Relaxed structures from a DFT study of these cases:
- an O vacancy with added N near the interface of orthorhombic HfO2(100) on amorphous SiO2
- an O vacancy near the interface of orthorhombic HfO2(100) on amorphous SiO2

They can include metastable forms and reference structures, such as a clean host or a free molecule. Learned potentials proposed many of the starting structures, and made any amorphous part.

A periodic cell (Hf50NO173Si37, charge +4, net moment 1 μB), relaxed in r2SCAN:
261
Lattice="11.2608 0 0 0.0512 11.2991 0 0 0 25.829" pbc="T T T"
O 11.136 10.234 0.028
O 6.709 1.083 0.129
O 2.801 6.008 0.054
O 4.697 7.787 0.201
O 9.261 1.903 0.308
O 0.305 6.733 0.29
O 7.127 8.816 0.285
O 2.432 10.859 0.357
O 4.831 4.182 0.454
Hf 2.418 1.839 0.939
Hf 9.054 4.103 0.93
Hf 1.035 4.92 0.92
Hf 11.259 8.559 1.14
Hf 4.571 5.967 1.2
Hf 6.826 10.714 1.24
Hf 5.869 2.803 1.33
Hf 3.627 9.496 1.327
Hf 10.433 0.605 1.419
Hf 8.179 7.385 1.367
O 8.767 10.681 1.734
O 4.231 1.568 1.809
O 6.497 6.205 1.845
O 1.923 8.406 1.758
O 10.849 3.68 1.857
O 7.672 3.317 2.41
O 2.016 3.39 2.444
O 0.963 1.077 2.48
O 9.899 7.896 2.518
O 5.361 10.086 2.456
O 3.244 5.574 2.604
O 8.83 5.593 2.56
O 6.498 1.021 2.714
O 4.173 7.905 2.699
O 11.019 10.174 2.664
O 0.728 6.121 2.92
O 7.498 8.605 3.012
O 3.045 10.662 3.047
O 9.784 1.594 3.131
O 5.305 3.908 3.083
Hf 4.661 0.559 3.643
Hf 0.273 2.827 3.602
Hf 7.015 5.081 3.601
Hf 2.41 7.281 3.571
Hf 9.248 9.649 3.676
Hf 7.946 1.805 3.994
Hf 3.425 4.051 3.967
Hf 10.256 6.278 3.968
Hf 5.665 8.547 3.983
Hf 1.246 10.847 3.986
O 3.471 1.948 4.489
O 10.305 4.207 4.515
O 5.816 6.485 4.486
O 1.259 8.738 4.46
O 8.069 11.04 4.528
O 7.288 3.547 5.046
O 9.545 8.066 5.019
O 5.048 10.317 5.038
O 0.502 1.289 5.08
O 2.746 5.799 5.069
O 1.671 3.532 5.211
O 8.433 5.798 5.18
O 6.13 1.287 5.28
O 3.942 8.045 5.261
O 10.691 10.332 5.258
O 4.647 4.234 5.722
O 0.167 6.489 5.712
O 6.929 8.79 5.706
O 2.433 11.03 5.746
O 9.121 1.989 5.789
Hf 9.083 4.059 6.234
Hf 4.567 6.309 6.227
Hf 0.097 8.576 6.219
Hf 2.297 1.79 6.267
Hf 6.84 10.846 6.253
Hf 8.096 7.381 6.532
Hf 10.334 0.605 6.618
Hf 5.841 2.867 6.604
Hf 1.364 5.099 6.608
Hf 3.639 9.627 6.587
O 6.399 6.204 7.104
O 1.928 8.45 7.095
O 4.113 1.734 7.208
O 10.896 3.938 7.188
O 8.657 10.753 7.172
O 9.872 7.915 7.591
O 0.844 1.118 7.71
O 7.618 3.424 7.69
O 3.162 5.608 7.653
O 5.402 10.184 7.652
O 8.755 5.641 7.79
O 4.285 7.927 7.847
O 11.033 10.15 7.844
O 6.511 1.127 7.918
O 1.991 3.355 7.888
O 7.514 8.489 8.335
O 5.283 3.914 8.411
O 0.783 6.219 8.352
O 3.053 10.736 8.387
O 9.74 1.714 8.475
Hf 2.535 7.378 8.802
Hf 9.219 9.633 8.819
Hf 4.723 0.587 8.908
Hf 0.183 2.842 8.912
Hf 6.926 5.221 8.864
Hf 10.162 6.342 9.089
Hf 3.468 3.985 9.236
Hf 1.224 10.819 9.209
Hf 7.842 1.984 9.252
Hf 5.691 8.647 9.259
O 1.296 8.737 9.631
O 5.647 6.547 9.692
O 10.332 4.323 9.835
O 8.318 11.235 9.938
O 3.512 1.887 9.981
O 2.737 5.762 10.189
O 9.601 8.06 10.16
O 5.133 10.395 10.253
O 0.483 1.236 10.391
O 7.256 3.74 10.369
O 8.383 5.96 10.364
O 10.718 10.251 10.417
O 1.658 3.457 10.505
O 6.176 1.434 10.563
O 3.863 8.116 10.567
O 7.01 8.931 10.916
O 4.599 4.255 11.042
O 11.274 6.468 11.035
O 9.024 2.266 11.117
O 2.352 10.85 11.108
Hf 0.179 8.475 11.291
Hf 9.709 0.455 11.366
Hf 4.462 6.333 11.435
Hf 2.258 1.553 11.527
Hf 9.011 4.315 11.469
Hf 1.298 5.097 11.573
Hf 6.663 10.92 11.651
Hf 8.224 7.595 11.803
Hf 5.961 3.041 12.055
O 6.395 6.366 12.124
Hf 3.394 9.443 12.28
O 10.885 3.912 12.418
O 1.754 8.335 12.363
O 8.432 10.992 12.539
O 9.877 8.694 12.713
O 2.735 5.896 12.767
O 3.54 1.079 12.97
O 8.866 5.89 12.963
O 6.133 1.266 13.089
O 7.547 3.862 13.14
O 5.184 10.366 13.065
O 1.934 3.302 13.244
O 4.592 7.635 13.194
N 0.695 0.362 13.291
O 10.803 11.14 13.27
O 4.645 3.467 13.527
O 7.292 8.274 13.502
Si 6.119 7.203 13.562
Si 4.841 0.529 13.795
Si 0.395 3.759 13.829
Si 10.185 9.578 14.038
Si 7.89 5.184 14.115
O 0.706 5.34 14.157
O 2.832 9.829 14.184
Si 3.291 3.48 14.347
Si 2.228 6.023 14.352
O 6.546 6.001 14.595
O 0.299 9.055 14.616
O 11.056 2.62 14.718
O 3.086 4.901 15.103
O 2.23 7.398 15.113
Si 1.851 8.982 15.124
O 9.078 9.738 15.159
O 4.819 0.698 15.407
O 2.912 2.347 15.427
O 8.803 4.987 15.418
O 0.37 0.313 15.988
Si 11.036 1.799 16.138
O 9.494 7.412 16.308
Si 4.137 1.847 16.379
O 9.477 1.666 16.499
O 5.055 3.193 16.504
Si 9.144 8.975 16.632
Si 9.419 5.834 16.689
O 1.761 9.498 16.657
O 10.828 5.098 17.009
O 0.596 2.705 17.181
Si 0.564 10.468 17.166
O 7.495 3.178 17.263
O 7.728 9.139 17.41
O 10.41 9.673 17.374
Si 6.031 3.654 17.723
Si 8.68 2.244 17.789
O 3.686 1.424 17.871
Si 11.103 3.858 18.045
O 8.613 5.673 18.05
O 6.079 5.23 18.11
O 0.93 11.243 18.526
O 8.055 1.007 18.595
O 9.752 3.151 18.617
Si 7.026 8.944 18.896
O 5.566 2.809 19.016
Si 7.322 5.864 18.983
O 5.411 9.085 19.144
O 0.802 4.327 19.218
Si 4.272 1.897 19.338
O 7.29 7.423 19.329
O 1.315 6.921 19.65
Si 8.408 0.152 19.919
O 7.74 10.012 19.869
Si 0.314 10.924 19.996
O 10.034 11.286 20.012
O 4.752 0.593 20.132
O 0.482 9.346 20.208
Si 1.168 5.44 20.296
O 3.307 2.706 20.375
O 7.476 5.064 20.372
O 3.044 8.799 20.427
Si 1.543 8.22 20.6
Si 4.655 8.83 20.577
O 2.573 5.11 20.997
O 0.985 0.497 21.127
O 7.957 1.002 21.189
O 5.07 4.447 21.181
O 5.147 7.459 21.293
Si 3.577 3.94 21.425
O 0.04 5.505 21.471
Si 4.711 0.211 21.709
Si 6.587 4.665 21.66
O 5.079 9.939 21.684
O 1.146 7.792 22.133
O 7.195 3.319 22.284
O 3.277 0.461 22.357
Si 7.236 1.721 22.399
Si 1.707 0.682 22.535
O 5.76 1.089 22.567
Si 0.373 6.47 22.722
O 6.525 5.84 22.789
Si 5.434 7.032 22.819
O 3.444 3.656 23.031
O 1.416 2.145 23.172
O 4.037 6.585 23.526
O 10.322 6.699 23.628
O 1.25 10.883 23.642
O 8.117 1.433 23.742
O 1.512 5.827 23.694
O 6.016 8.25 23.744
Si 2.559 2.842 24.114
Si 2.694 6.664 24.401
O 2.262 8.229 24.813
O 3.355 1.738 24.98
Si 7.908 1.926 25.231
Si 10.11 6.412 25.216
Si 5.741 8.737 25.234
Si 1.127 11.066 25.218
O 1.9 3.557 25.497
O 10.603 4.746 25.491
O 7.395 3.42 25.613
O 5.143 10.185 25.684
O 0.6 1.233 25.777
O 8.574 5.88 25.791
O 9.623 7.977 25.804

A periodic cell (Hf50NO173Si37, charge +2, net moment 1 μB), relaxed in r2SCAN:
261
Lattice="11.2608 0 0 0.0512 11.2991 0 0 0 25.829" pbc="T T T"
O 11.151 10.233 0.026
O 6.7 1.076 0.124
O 2.854 6.02 0.155
O 4.923 7.651 0.201
O 9.263 1.898 0.296
O 0.321 6.755 0.315
O 7.225 8.841 0.262
O 4.844 4.13 0.42
O 2.441 10.917 0.384
Hf 2.407 1.836 0.925
Hf 9.07 4.103 0.926
Hf 1.076 4.946 0.917
Hf 3.534 9.28 1.046
Hf 11.24 8.573 1.16
Hf 6.796 10.687 1.23
Hf 5.876 2.778 1.332
Hf 4.607 5.877 1.251
Hf 10.422 0.605 1.417
Hf 8.188 7.374 1.379
O 8.749 10.691 1.744
O 4.221 1.582 1.784
O 10.862 3.677 1.831
O 6.544 6.171 1.86
O 1.84 8.415 1.88
O 7.671 3.308 2.403
O 2.02 3.383 2.431
O 5.317 10.048 2.388
O 0.943 1.08 2.452
O 9.888 7.891 2.533
O 8.855 5.574 2.561
O 4.149 7.875 2.623
O 6.47 1.002 2.71
O 3.236 5.559 2.651
O 10.991 10.18 2.668
O 0.724 6.093 2.941
O 5.296 3.95 3.044
O 7.478 8.605 2.996
O 3.013 10.661 3.035
O 9.765 1.604 3.115
Hf 4.592 0.501 3.577
Hf 0.264 2.825 3.584
Hf 7.025 5.078 3.607
Hf 2.409 7.287 3.575
Hf 9.229 9.648 3.681
Hf 5.622 8.55 3.927
Hf 7.92 1.793 3.985
Hf 3.418 4.039 3.982
Hf 10.263 6.267 3.979
Hf 1.254 10.824 3.959
O 3.474 1.937 4.471
O 10.293 4.201 4.507
O 5.796 6.48 4.467
O 1.238 8.728 4.493
O 8.061 11.038 4.525
O 0.496 1.274 5.031
O 7.271 3.537 5.037
O 9.526 8.06 5.026
O 5.037 10.303 5.008
O 2.73 5.788 5.094
O 1.661 3.523 5.206
O 8.42 5.793 5.186
O 3.916 8.039 5.224
O 6.134 1.278 5.294
O 10.665 10.32 5.262
O 4.65 4.229 5.718
O 0.151 6.486 5.728
O 6.906 8.777 5.68
O 2.431 11.025 5.73
O 9.113 1.995 5.761
Hf 2.284 1.777 6.242
Hf 9.069 4.052 6.234
Hf 4.554 6.304 6.216
Hf 0.072 8.575 6.229
Hf 6.817 10.835 6.244
Hf 8.079 7.39 6.534
Hf 10.313 0.604 6.584
Hf 5.838 2.849 6.609
Hf 1.358 5.096 6.613
Hf 3.626 9.623 6.57
O 6.385 6.201 7.106
O 1.912 8.463 7.106
O 4.09 1.746 7.208
O 10.884 3.947 7.162
O 8.633 10.758 7.161
O 0.819 1.115 7.619
O 9.85 7.915 7.602
O 5.376 10.185 7.63
O 7.602 3.419 7.686
O 3.152 5.607 7.654
O 8.74 5.639 7.798
O 4.27 7.922 7.829
O 6.486 1.13 7.93
O 1.976 3.353 7.893
O 10.992 10.159 7.855
O 7.496 8.511 8.329
O 9.72 1.734 8.423
O 5.265 3.907 8.423
O 0.769 6.218 8.356
O 3.038 10.75 8.363
Hf 2.521 7.368 8.797
Hf 4.688 0.606 8.913
Hf 0.169 2.836 8.884
Hf 6.916 5.205 8.862
Hf 9.18 9.687 8.85
Hf 10.142 6.367 9.09
Hf 5.676 8.645 9.242
Hf 1.204 10.814 9.164
Hf 7.859 1.943 9.268
Hf 3.453 3.938 9.261
O 1.271 8.727 9.626
O 5.638 6.544 9.688
O 10.332 4.329 9.833
O 8.282 11.241 9.924
O 3.478 1.879 10.01
O 0.545 1.227 10.184
O 2.729 5.745 10.187
O 9.585 8.093 10.171
O 5.104 10.387 10.218
O 7.267 3.73 10.374
O 8.379 5.971 10.367
O 1.623 3.448 10.535
O 10.707 10.291 10.465
O 6.145 1.451 10.561
O 3.841 8.105 10.56
O 6.969 8.906 10.915
O 11.257 6.486 11.031
O 9.048 2.252 11.13
O 4.603 4.258 11.05
O 2.325 10.821 11.104
Hf 0.17 8.501 11.294
Hf 4.46 6.328 11.426
Hf 9.015 4.31 11.459
Hf 9.802 0.474 11.556
Hf 2.137 1.5 11.572
Hf 1.281 5.108 11.559
Hf 6.649 10.932 11.61
Hf 8.226 7.617 11.814
Hf 5.958 3.041 12.051
O 6.395 6.351 12.124
Hf 3.376 9.44 12.264
O 10.873 3.953 12.45
O 1.74 8.33 12.377
O 8.358 10.947 12.508
O 9.899 8.711 12.744
N 0.347 0.633 12.841
O 2.719 5.9 12.764
O 3.508 1.09 12.966
O 8.864 5.898 12.961
O 5.16 10.368 13.034
O 6.11 1.271 13.082
O 7.556 3.856 13.151
O 4.589 7.614 13.195
O 1.92 3.329 13.264
O 10.639 11.205 13.443
O 4.645 3.472 13.534
O 7.284 8.26 13.516
Si 6.115 7.184 13.557
Si 4.812 0.526 13.765
Si 0.394 3.796 13.851
Si 7.9 5.184 14.11
Si 10.229 9.619 14.059
O 0.705 5.37 14.206
O 2.858 9.831 14.181
Si 3.284 3.494 14.339
Si 2.235 6.041 14.353
O 6.551 5.99 14.601
O 0.324 9.053 14.647
O 11.059 2.685 14.775
O 3.101 4.918 15.1
O 2.263 7.41 15.13
Si 1.88 8.996 15.126
O 9.095 9.708 15.175
O 4.801 0.693 15.385
O 2.908 2.372 15.435
O 8.821 5.002 15.42
O 0.432 0.343 15.973
Si 11.072 1.812 16.154
Si 4.135 1.842 16.361
O 9.543 7.404 16.367
O 9.514 1.635 16.523
O 5.067 3.179 16.508
Si 9.185 8.973 16.645
Si 9.436 5.822 16.704
O 1.802 9.522 16.664
O 10.833 5.076 17.056
Si 0.602 10.501 17.148
O 0.605 2.701 17.24
O 7.508 3.143 17.256
O 7.771 9.124 17.44
O 10.447 9.704 17.369
Si 6.045 3.619 17.726
Si 8.69 2.209 17.793
O 3.691 1.408 17.855
Si 11.093 3.841 18.101
O 6.087 5.191 18.138
O 8.609 5.64 18.053
O 0.889 0.019 18.496
O 8.053 0.971 18.592
O 9.735 3.121 18.646
Si 7.055 8.917 18.915
O 5.586 2.757 19.01
Si 7.333 5.832 19.001
O 5.439 9.052 19.16
Si 4.275 1.866 19.326
O 0.732 4.311 19.321
O 7.312 7.393 19.344
O 1.281 6.896 19.662
Si 8.422 0.131 19.922
O 7.764 9.985 19.896
O 0.517 9.358 20.049
Si 0.335 10.943 19.954
O 10.05 11.285 20.005
O 4.737 0.555 20.119
O 3.311 2.685 20.356
O 7.501 5.044 20.394
Si 1.19 5.435 20.357
O 3.055 8.755 20.389
Si 1.53 8.233 20.55
Si 4.662 8.789 20.584
O 2.656 5.124 20.927
O 1 0.466 21.12
O 7.977 0.984 21.19
O 5.108 4.371 21.165
O 5.151 7.425 21.312
Si 3.597 3.923 21.404
O 0.183 5.505 21.627
Si 4.706 0.186 21.702
Si 6.603 4.633 21.676
O 5.067 9.912 21.685
O 1.06 7.929 22.077
O 3.279 0.455 22.35
O 7.228 3.292 22.295
Si 7.247 1.694 22.404
Si 1.708 0.677 22.537
O 5.765 1.071 22.538
O 6.504 5.795 22.803
Si 0.437 6.604 22.794
Si 5.448 7.023 22.854
O 3.418 3.677 23.005
O 1.415 2.153 23.136
O 4.074 6.682 23.627
O 10.335 6.748 23.644
O 1.246 10.892 23.641
O 8.112 1.392 23.749
O 6.156 8.229 23.704
O 1.592 6.189 23.835
Si 2.546 2.857 24.099
Si 2.801 6.945 24.62
O 3.338 1.743 24.947
O 2.624 8.474 25.131
Si 7.904 1.913 25.235
Si 10.129 6.423 25.228
Si 5.859 8.683 25.202
Si 1.142 11.07 25.222
O 1.889 3.576 25.464
O 10.627 4.768 25.484
O 7.408 3.413 25.598
O 5.185 10.106 25.599
O 0.587 1.239 25.753
O 8.587 5.878 25.789
O 9.63 7.974 25.817

A periodic cell (Hf50NO173Si37, charge +3), relaxed in r2SCAN:
261
Lattice="11.2608 0 0 0.0512 11.2991 0 0 0 25.829" pbc="T T T"
O 11.144 10.236 0.033
O 6.699 1.07 0.128
O 2.846 6.018 0.138
O 4.921 7.654 0.193
O 9.26 1.889 0.299
O 0.317 6.75 0.305
O 7.223 8.84 0.265
O 4.835 4.118 0.433
O 2.436 10.914 0.389
Hf 2.411 1.833 0.922
Hf 9.068 4.094 0.923
Hf 1.071 4.941 0.905
Hf 3.528 9.269 1.024
Hf 4.601 5.878 1.23
Hf 11.235 8.567 1.152
Hf 6.794 10.684 1.232
Hf 5.879 2.769 1.335
Hf 10.421 0.601 1.423
Hf 8.184 7.367 1.372
O 4.219 1.575 1.795
O 10.861 3.674 1.84
O 8.748 10.687 1.754
O 6.537 6.16 1.857
O 1.836 8.411 1.877
O 7.673 3.303 2.409
O 2.022 3.38 2.437
O 5.316 10.054 2.399
O 0.94 1.079 2.471
O 9.884 7.888 2.528
O 3.246 5.558 2.648
O 8.854 5.569 2.562
O 4.149 7.877 2.616
O 6.474 1.001 2.717
O 10.995 10.174 2.674
O 0.726 6.092 2.943
O 7.475 8.598 3
O 9.768 1.598 3.132
O 5.298 3.926 3.062
O 3.009 10.662 3.067
Hf 4.59 0.5 3.579
Hf 0.267 2.821 3.584
Hf 7.02 5.071 3.599
Hf 2.409 7.286 3.56
Hf 9.226 9.645 3.674
Hf 5.617 8.552 3.92
Hf 7.921 1.788 3.988
Hf 3.417 4.035 3.974
Hf 10.261 6.265 3.969
Hf 1.249 10.826 3.969
O 3.469 1.929 4.494
O 10.294 4.196 4.518
O 5.792 6.479 4.467
O 1.239 8.725 4.495
O 8.059 11.032 4.536
O 7.277 3.532 5.045
O 9.531 8.055 5.022
O 5.035 10.304 5.025
O 0.495 1.277 5.07
O 2.73 5.789 5.094
O 1.66 3.522 5.21
O 8.416 5.79 5.178
O 3.916 8.043 5.226
O 6.133 1.274 5.301
O 10.659 10.322 5.268
O 4.645 4.226 5.723
O 0.142 6.475 5.735
O 6.903 8.777 5.685
O 9.112 1.984 5.792
O 2.413 11.018 5.772
Hf 9.074 4.051 6.222
Hf 4.555 6.305 6.202
Hf 0.085 8.57 6.215
Hf 6.819 10.83 6.24
Hf 2.287 1.778 6.251
Hf 8.076 7.381 6.514
Hf 10.323 0.597 6.598
Hf 5.832 2.848 6.597
Hf 1.363 5.093 6.606
Hf 3.629 9.618 6.575
O 6.382 6.196 7.098
O 1.923 8.439 7.102
O 4.093 1.734 7.221
O 10.881 3.932 7.188
O 8.637 10.752 7.176
O 9.848 7.918 7.595
O 0.826 1.117 7.698
O 7.605 3.424 7.689
O 3.162 5.601 7.66
O 5.379 10.185 7.652
O 8.742 5.639 7.786
O 4.284 7.924 7.839
O 11.026 10.146 7.842
O 6.489 1.127 7.938
O 1.979 3.354 7.89
O 7.492 8.49 8.333
O 5.276 3.904 8.425
O 0.779 6.218 8.36
O 3.042 10.723 8.42
O 9.721 1.706 8.493
Hf 2.536 7.37 8.791
Hf 9.199 9.633 8.808
Hf 4.698 0.592 8.92
Hf 0.171 2.843 8.899
Hf 6.912 5.224 8.85
Hf 10.151 6.346 9.074
Hf 7.819 1.994 9.245
Hf 3.46 3.958 9.238
Hf 1.201 10.827 9.193
Hf 5.676 8.658 9.261
O 1.31 8.74 9.635
O 5.639 6.551 9.699
O 10.326 4.332 9.832
O 8.293 11.238 9.945
O 3.477 1.865 9.994
O 2.741 5.756 10.192
O 9.6 8.063 10.16
O 0.472 1.238 10.349
O 5.142 10.406 10.266
O 7.242 3.756 10.374
O 8.375 5.971 10.357
O 10.707 10.247 10.394
O 1.638 3.455 10.511
O 6.174 1.445 10.585
O 3.864 8.117 10.588
O 7.017 8.94 10.918
O 11.27 6.477 11.03
O 9.008 2.293 11.117
O 4.588 4.247 11.057
O 2.268 10.836 11.211
Hf 9.73 0.494 11.308
Hf 0.188 8.482 11.275
Hf 4.464 6.325 11.435
Hf 9.007 4.33 11.458
Hf 2.197 1.563 11.582
Hf 1.298 5.11 11.554
Hf 6.697 10.931 11.655
Hf 8.228 7.598 11.79
Hf 5.967 3.046 12.058
O 6.4 6.362 12.127
Hf 3.393 9.416 12.329
O 10.889 3.93 12.413
O 1.737 8.333 12.394
O 8.495 11.013 12.542
O 9.89 8.694 12.708
O 2.708 5.91 12.781
O 3.56 1.108 12.967
O 8.876 5.902 12.962
O 6.16 1.272 13.104
O 7.56 3.87 13.147
O 5.193 10.378 13.06
O 10.931 11.16 13.093
N 0.815 0.277 13.183
O 1.945 3.316 13.241
O 4.597 7.619 13.207
O 4.665 3.486 13.547
O 7.294 8.28 13.496
Si 6.13 7.199 13.562
Si 4.853 0.541 13.788
Si 0.399 3.762 13.818
Si 10.181 9.588 14.023
Si 7.91 5.189 14.116
O 0.69 5.324 14.208
O 2.915 9.759 14.249
Si 3.303 3.498 14.35
Si 2.204 6.028 14.37
O 6.57 6.01 14.604
O 0.306 9.118 14.616
O 11.077 2.581 14.667
O 3.092 4.918 15.107
O 9.068 9.741 15.144
O 2.166 7.39 15.156
Si 1.846 8.991 15.156
O 4.82 0.707 15.403
O 2.913 2.362 15.425
O 8.833 4.994 15.417
O 0.345 0.334 15.953
Si 11.037 1.825 16.12
O 9.494 7.425 16.32
Si 4.132 1.849 16.378
O 9.474 1.712 16.47
O 5.048 3.195 16.521
Si 9.127 8.989 16.625
Si 9.422 5.846 16.699
O 1.73 9.53 16.683
O 10.833 5.135 17.057
O 0.589 2.752 17.153
Si 0.527 10.514 17.153
O 7.487 3.168 17.281
O 7.707 9.134 17.401
O 10.375 9.716 17.365
Si 6.023 3.636 17.746
Si 8.689 2.244 17.785
O 3.673 1.413 17.864
O 8.586 5.662 18.038
Si 11.103 3.875 18.069
O 6.062 5.208 18.15
O 0.787 0.077 18.478
O 8.11 0.975 18.574
O 9.754 3.148 18.62
Si 7.018 8.931 18.894
O 5.569 2.76 19.02
Si 7.317 5.852 19
O 5.406 9.056 19.151
Si 4.259 1.869 19.34
O 0.764 4.312 19.285
O 7.301 7.415 19.331
O 1.288 6.896 19.645
Si 8.411 0.138 19.923
O 7.733 10.005 19.859
O 0.539 9.366 19.978
Si 0.314 10.949 19.958
O 4.721 0.556 20.127
O 10.027 11.252 20.1
Si 1.196 5.435 20.34
O 3.299 2.688 20.37
O 7.493 5.061 20.391
O 3.047 8.757 20.413
Si 1.52 8.237 20.531
Si 4.653 8.793 20.588
O 2.655 5.131 20.93
O 1.02 0.453 21.111
O 7.926 1.009 21.163
O 5.105 4.374 21.17
O 5.154 7.428 21.306
Si 3.594 3.93 21.411
O 0.176 5.503 21.601
Si 4.703 0.186 21.711
Si 6.601 4.643 21.677
O 5.076 9.915 21.685
O 1.005 7.945 22.047
O 7.227 3.306 22.302
O 3.279 0.441 22.37
Si 7.231 1.707 22.402
Si 1.708 0.668 22.537
O 5.75 1.084 22.55
O 6.504 5.803 22.806
Si 0.416 6.607 22.768
Si 5.448 7.03 22.848
O 3.413 3.684 23.012
O 1.415 2.145 23.137
O 4.073 6.69 23.621
O 10.32 6.729 23.633
O 1.233 10.89 23.645
O 8.105 1.393 23.742
O 6.156 8.236 23.7
O 1.581 6.208 23.808
Si 2.545 2.853 24.096
Si 2.791 6.945 24.602
O 3.339 1.743 24.953
O 2.617 8.473 25.126
Si 7.902 1.906 25.23
Si 10.123 6.415 25.218
Si 5.86 8.687 25.196
Si 1.135 11.07 25.224
O 1.884 3.571 25.464
O 10.623 4.759 25.484
O 7.405 3.405 25.604
O 5.184 10.106 25.604
O 0.586 1.238 25.767
O 8.584 5.87 25.789
O 9.625 7.967 25.811
